- TaNbSb2 [P1], P1 order: PBEsol configurational energy (Pc ordering taken as zero) 0.079 meV per atom